Calculated properties

We ran optB88-vdW on Sc<sub>4</sub>AlInN<sub>6</sub> (scandium aluminum indium nitride) (space group Pmmn, No. 59) (remark: doubtful: it includes the strain energy of another functional's geometry) and found that its formation energy is -1.64 eV/atom.

When the L12 Fe<sub>3</sub>Pd (111) surface (4.2 Å film) is calculated with r2SCAN+rVV10 (remark: doubtful: it includes the strain energy of another functional's geometry), the surface energy is 2.30 J/m2.

When the beta-NaFeO2-type ZnGeN<sub>2</sub> (100) surface (5.4 Å film) is calculated with LDA, the surface energy is 1.82 J/m2.

When Mo<sub>2</sub>Re intermetallic (space group Fmmm, No. 69) is calculated with PET-OMAD-S (machine-learned potential), the volume is 15.1 Å³/atom.

When LaYTe<sub>6</sub> (lanthanum yttrium telluride) (space group Amm2, No. 38) is calculated with PBE+D3(BJ), the volume is 30.1 Å³/atom.

When Si substituting for Sb in rhombohedral Sb (space group R-3m) (under +1.5% of biaxial strain in the (0001) plane, 1 in 32) is calculated with PBEsol, the density of states within about 0.4 eV of the Fermi level is 0.297 states/eV per atom.

When Ga<sub>4</sub>SeS<sub>3</sub> (space group P3m1, No. 156) is calculated with HSE06, the calculated widest gap near the Fermi level is 2.194 eV and the calculated gap between filled and empty levels is 2.194 eV.

When V<sub>W</sub><sup>0</sup> in WCu intermetallic (space group P4/mmm, No. 123) (under -3% of biaxial strain in the (001) plane, 32-atom cell) is calculated with LDA, the density of states within about 0.4 eV of the Fermi level is 0.649 states/eV per atom.

When the (11-20) surface of δ-WN (space group P-6m2) (8.6 Å film) is calculated with PBE, the surface energy is 1.65 J/m2.

We ran HSE06@PBE on a sheet of 4H-SnSe2 (space group P63mc) (1 layer) and found that its ionization potential is 6.40 eV.

When Ti<sub>4</sub>C<sub>3</sub>N (space group R-3m, No. 166) is calculated with PET-OMAD-S (machine-learned potential), the formation energy is -1.22 eV/atom.

When a sheet of Li2TeO3 (space group C2/c) (1 layer) is calculated with HSE06@PBE, the calculated smallest direct gap is 5.587 eV.

When Sb<sub>Se</sub> (site 1 of 2) in Cd<sub>5</sub>S<sub>3</sub>Se<sub>2</sub> (space group R3m, No. 160) (16.7% Sb) is calculated with PBEsol, the lattice constant a is 4.191 Å, the lattice constant c is 52.17 Å, the mean distance from the doped site to its 4 nearest neighbours is 2.729 Å and the change in volume per atom is 1.220 %.

When V<sub>Te</sub><sup>0</sup> in Ga<sub>4</sub>TeSe<sub>2</sub>S (space group P3m1, No. 156) (32-atom cell, from the pure elements) is calculated with MACE-MPA-0 (machine-learned potential) (remark: doubtful: it includes the strain energy of another functional's geometry), the formation energy is 1.36 eV.

We ran PBEsol on the (001) facet of ZrSi<sub>2</sub> (zirconium silicide) (space group Fddd, No. 70) (11.2 Å film) and found that its density of states within about 0.2 eV of the Fermi level is 0.465 states/eV per atom.

We ran PBEsol on Se<sub>P</sub> in KTiPBr<sub>2</sub> (space group P-6m2, No. 187) (1 in 7) and found that its density of states within about 0.4 eV of the Fermi level is 0.268 states/eV per atom.

When Sc3Al2N5 (space group C2/m) is calculated with r²SCAN (remark: doubtful: it includes the strain energy of another functional's geometry), the formation energy is -1.79 eV/atom.

We ran PBEsol on the Ni<sub>2</sub>GeSi (010) surface (space group P2<sub>1</sub>/m, No. 11) (5.1 Å film) and found that its work function is 4.62 eV.

We ran rVV10 on Pb4S3O (space group Pm) and found that its formation energy is -0.73 eV/atom.

We ran r²SCAN on the (001) facet of NiSi (nickel silicide) (space group Pmmn, No. 59) (14.0 Å film) and found that its work function is 4.64 eV. In the lab, NiSi (Pnma) shows a work function of 4.82 eV.

We ran PBEsol on PdAl<sub>2</sub> intermetallic (space group Fm-3m, No. 225) and found that its density of states within about 0.2 eV of the Fermi level is 0.384 states/eV per atom and its mean Fermi velocity is 10.60 10⁵ m/s.

We ran PBE on AlIn<sub>2</sub>Ga<sub>3</sub>P<sub>6</sub> (aluminum indium gallium phosphide) (space group Cm, No. 8) and found that its calculated band gap is 1.37 eV.

We ran PET-OMat-S+D3(BJ) (machine-learned potential) on In<sub>N</sub><sup>0</sup> (site 2 of 4) in Sc<sub>5</sub>In<sub>2</sub>N<sub>7</sub> (scandium indium nitride) (space group C2/m, No. 12) (28-atom cell, from the pure elements) and found that its formation energy is 9.78 eV.

We ran PBE on the (100) surface of IrPdGe (space group P4/nmm) (7.8 Å film) and found that its mean distance to the nearest neighbour is 2.478 Å, its distance between the film's outermost nuclei is 6.005 Å and its shortest distance between two atoms is 2.467 Å.

We ran PET-OMat-S (machine-learned potential) on V<sub>Cs</sub><sup>0</sup> in Cs<sub>2</sub>SiF<sub>6</sub> (space group Fm-3m, No. 225) (36-atom cell, from the pure elements) and found that its formation energy is 4.85 eV.

When V<sub>Sc</sub><sup>0</sup> in ScInAl<sub>2</sub>N<sub>4</sub> (scandium indium aluminum nitride) (space group P3m1, No. 156) (32-atom cell) is calculated with vdW-DF-C09, the net spin moment of the cell is 2.999 μB and the largest spin moment on one atom is 0.756 μB.

When a (10-10) film of PdAuSn2 (about 15 Å thick, with Bi for the outermost Sn) is calculated with PBE, the mean distance to the nearest neighbour is 2.761 Å, the height between the outermost atoms is 13.42 Å and the distance from a replaced site to the nearest atom of the rest of the film is 2.838 Å.

When the wurtzite AlN (10-10) surface (space group P6<sub>3</sub>mc, No. 186) (10.8 Å film) is calculated with PBEsol, the surface energy is 2.31 J/m2.

When Pt2Si (space group P-62m) is calculated with LAK, the density of states within about 0.4 eV of the Fermi level is 0.204 states/eV per atom.

We ran PBE on V<sub>Si</sub><sup>0</sup> in LiRh<sub>2</sub>Si<sub>2</sub> (lithium rhodium silicide) (space group P4/mbm, No. 127) (30-atom cell) and found that its density of states within about 0.4 eV of the Fermi level is 0.269 states/eV per atom.

When the TiNiSi-type MnCoSi (100) surface (5.7 Å film) is calculated with LDA, the magnetic moment is 1.32 μB/atom.

When a nanosheet of Bi<sub>5</sub>SbTe<sub>9</sub> (space group Cm, No. 8) (2 layers) is calculated with PBE+D3(BJ), the electron affinity is 4.37 eV.